r²SCAN+rVV10 gives the ligand transfer Cl* + Ga(CH3)3 → CH3* + GaCl(CH3)2, which hands CH3 to a top Cu atom (originally bonded to 3 Cl) on CuCl (110) surface (1.60 nm² cell) (remark: other bonds change too; the product has a lower form; the whole slab distorted, so it may not be the real surface) a zero-point correction to ΔEr, non-interacting reactants to non-interacting products of 0.00 eV.
PBEsol on HSE06 geometries predicts that a lanthanum–tungsten defect pair (La_Zr–W_Hf) in ordered Hf0.5Zr0.5O2 (space group Pc, no. 7) (polar orthorhombic phase, Hf and Zr in alternate (001) planes, charge -2, spin 3/2, about C1 symmetry) has a spin population summed over all Hf atoms of 0.09 electrons, a spin population summed over all La atoms of 0.02 electrons, a spin population summed over all O atoms of 0.75 electrons, a spin population summed over all W atoms of 1.93 electrons and a spin population summed over all Zr atoms of 0.21 electrons.
r²SCAN+rVV10 on rescaled PBEsol geometries predicts that a foreign W atom on the (111) crystal face of Ir (space group Fm-3m, no. 225) (unreconstructed, with the B step (close-packed, with a triangular microfacet), on the vicinal (332) surface with terraces 12.5 Å wide, one W per 8.1 Å of step, with W in place of a top-layer Ir atom in the terrace's middle) has a W site moment, m(W) of 0.0 μB.
rev-vdW-DF2 gives the band of the Si-O stretch of OH bonded to Hf and Si (one mode per cell) at the reacting site before the step O-HfCl3* + HCOOH → O-HfCl2(O2CH)* + HCl (earlier: HfCl4 binds at O-H and loses Cl as HCl) on alpha-cristobalite SiO2 (101) surface carrying 4.9 × 10¹⁴ single silanols/cm² (1.6 nm² cell) (remark: such values missed their lab check in r2SCAN+rVV10; less sure, as it couples to atoms that were held) a harmonic frequency ω of 799 cm-1.
RPBE//rev-vdW-DF2 gives Hf(HCl)(NH2)Cp2Cl adsorbed on Hf/N-terminated HfN(100) (remark: the same calculation in rev-vdW-DF2 missed its lab check; an adsorbate's ring lies on the surface, and has nearly left its metal; some starts fell apart, so it may be short-lived) a formation energy referenced to solid Hf and gas-phase CH4, HCl, NH3 and H2 of 9.50 eV.
PBEsol on r²SCAN geometries gives Zr impurity in AlRu (space group Pm-3m, no. 221) (rich limits set by the pure elements or spontaneous vacancies, ignoring other compounds) (remark: the same calculation in r2SCAN missed its lab check; this route is in doubt) an equilibrium Ea for Ru-vacancy-assisted diffusion from the ground-state site, Ru-rich of 5.74 eV, an equilibrium activation energy Q for diffusion via Al vacancies in the Ru-rich limit, measured from its lowest-energy site of 5.71 eV, an equilibrium activation energy Q for diffusion via Ru vacancies in the Al-rich limit, measured from its lowest-energy site of 2.72 eV and an equilibrium Ea for Al-vacancy-assisted diffusion from the ground-state site, Al-rich of 7.70 eV.
HSE06 on r²SCAN geometries predicts that an In atom (neighbours O at 2.09, 2.20, 2.24, 2.27 and 2.31 Å; nearest metal Zn at 2.96 Å; 1.83 Å from the defect) at an O vacancy with one H 2.1 Å away (charge 0; as H on metal; the missing O was bonded to 2 In, 1 Ga and 1 Zn; the metals nearest to the vacant site are In at 1.7 Å, In at 1.8 Å, Ga at 2.5 Å, Zn at 2.6 Å and Zn at 3.2 Å) in a-InGaZnO (In:Ga:Zn = 2:1:3) (remark: not checked against measurements; a learned potential made the glass; this method's Ga and In couplings were 30 to 70% too small in two measured radicals; the isotropic part lacks core polarization; this form is never the stable one in HSE06) has an isotropic hyperfine parameter a for In-115 of 1534 MHz, an A_min(¹¹⁵In) (hyperfine principal value of smallest magnitude) of 1466 MHz, a ¹¹⁵In hyperfine interaction along the principal axis of second-strongest coupling of 1470 MHz and a ¹¹⁵In hyperfine interaction along the principal axis of strongest coupling of 1666 MHz.
r²SCAN predicts that fcc Rh symmetric tilt Σ5 (310)/[001] GB with Zr solute (substituting on the most compressed Rh site, one solute atom per 0.91 nm²) (remark: this method missed its lab check) has a solute binding energy relative to a substitutional site in bulk Rh, negative if bound of -0.25 eV.
r²SCAN predicts that the 14 O atoms (those within 4 Å of the defect) at an O vacancy (charge 0; the missing O was bonded to 4 In; nearest metals In at 1.8 Å, In at 1.9 Å, In at 2.4 Å, In at 2.5 Å and Ga at 3.5 Å) in amorphous InGaO_x (In/Ga = 2/1) (remark: not checked against measurements; a learned potential made the glass) has an average defect-induced change in the initial-state O 1s binding energy of the same atoms of 0.05 eV.
GGA-PBEsol gives perovskite CaTiO3 with 1 Bi for Ca and 1 K for Ca in 8 formula units (lowest arrangement found, stress-free, space group Pm, pseudocubic axes a ≤ b ≤ c) (remark: not checked against measurements; the perovskite cell's tilts and polarity may come from its cation order; functionals give different space groups; the cell is polar, so this may be a frozen ferroelectric's response; includes local shifts around the defects) an ionic polarization calculated from formal charges of 37.7 μC cm⁻².
r²SCAN+rVV10 gives the etch step (*Ge)GeF3 + HCl(g) → *GeH + GeClF3(g) (HCl breaking the last Ge-Ge back bond; once the site has reacted with 2 HF) on (111)-oriented germanium in which every top surface atom carries one H atom (1.25 nm² cell) a zero-point contribution to the activation barrier measured from the adsorbed reactant of -0.09 eV, a ΔE_ZPE of the transition state vs. separated reactants of -0.04 eV and a ΔZPE for reactant adsorption of 0.04 eV.
rev-vdW-DF2//r²SCAN+rVV10 predicts that S-covered Mo(211) at a coverage of 1.0 S atoms/nm², starting from the clean surface (0.97 nm² cell) (remark: r2SCAN+rVV10 missed its lab check on level shifts; r2SCAN+rVV10's magnetism here may be an artefact) has an E_vac − EF of 4.42 eV and a change in surface work function compared with the surface before modification of 0.06 eV.